monoclinic Ge4SiSn5 [No. 8], Si_Sn^{0} (site 4 of 5), 30-atom cell by r2SCAN → mean outward displacement of first-shell atoms from the defect site -0.171 Å, displacement d_max of the most displaced host atom 0.177 Å
tetragonal Fe4Nb5Si4 [No. 87], Fe_Si^{0}, 26-atom cell by r2SCAN → mean outward displacement of first-shell atoms from the defect site 0.005 Å, displacement d_max of the most displaced host atom 0.154 Å
GaAl3P3Sb [P3m1], neutral Ga vacancy, 32-atom cell by r2SCAN → mean outward displacement of first-shell atoms from the defect site -0.051 Å, displacement d_max of the most displaced host atom 0.162 Å
PdSnS [Pca21], neutral Sn-on-Pd antisite, 24-atom cell by r2SCAN → mean outward displacement of first-shell atoms from the defect site 0.134 Å, displacement d_max of the most displaced host atom 0.205 Å
trigonal As4GaIn3 [No. 156], Ga_In^{0} (site 2 of 3), 32-atom cell by r2SCAN → mean outward displacement of first-shell atoms from the defect site -0.125 Å, displacement d_max of the most displaced host atom 0.132 Å
triclinic AlCu2InSSe3 [No. 1], V_S^{0}, 40-atom cell by r2SCAN → mean outward displacement of first-shell atoms from the defect site -0.209 Å, displacement d_max of the most displaced host atom 0.684 Å
ScZrZn2 [Fm-3m], neutral Sc vacancy, 32-atom cell by r2SCAN → mean outward displacement of first-shell atoms from the defect site -0.038 Å, displacement d_max of the most displaced host atom 0.109 Å
tetragonal HfIrRhSn [No. 119], V_Sn^{0}, 32-atom cell by r2SCAN → mean outward displacement of first-shell atoms from the defect site -0.062 Å, displacement d_max of the most displaced host atom 0.229 Å
tetragonal Cu3O4Sr [No. 123], V_Cu^{0} (site 1 of 2), 32-atom cell by r2SCAN → mean outward displacement of first-shell atoms from the defect site 0.207 Å, displacement d_max of the most displaced host atom 0.207 Å
hexagonal Mo3S4Te4W [No. 187], S_Te^{0} (site 2 of 2), 48-atom cell by r2SCAN+rVV10 → mean outward displacement of first-shell atoms from the defect site -0.055 Å, displacement d_max of the most displaced host atom 0.056 Å
triclinic AsLiMnO5 [No. 2], V_Li^{0}, 32-atom cell by r2SCAN → mean outward displacement of first-shell atoms from the defect site 0.076 Å, displacement d_max of the most displaced host atom 0.134 Å
trigonal Al8Hf3Sc [No. 156], V_Al^{0} (site 3 of 4), 36-atom cell by r2SCAN → mean outward displacement of first-shell atoms from the defect site -0.145 Å, displacement d_max of the most displaced host atom 0.242 Å